DFT results

1T-TiLiS2 (P-3m1, #164) by HISS -> computed band gap 0.00 eV
L12 Ni3Mn (Pm-3m, #221) by DFT (r2SCAN) -> density of states within about 0.4 eV of the Fermi level 0.648 states/eV per atom, spin polarisation near the Fermi level -25.54 %, largest spin moment on one atom 3.621 μB, orbital moment of the most magnetic element 0.012 μB; vs experiment: ordered moment = 3.18 μB (for Mn, ordered alloy, average Mn moment)
SnGa2Al2Ca2Ge (Cmm2, #35), SL with (m, n) = (2, 2) by DFT (LDA) (remark: doubtful: it includes the strain energy of another functional's geometry) -> formation energy -0.31 eV/atom
Al4PtRh2 (R-3m, #166) by r2SCAN-L (remark: doubtful: it includes the strain energy of another functional's geometry) -> formation energy -0.92 eV/atom